Simulation summary

crystal  symmetry  functional  electronic density of states near the Fermi level (within about 0.4 eV) [states/eV per atom]
InYGa  P-62m  r2SCAN  0.519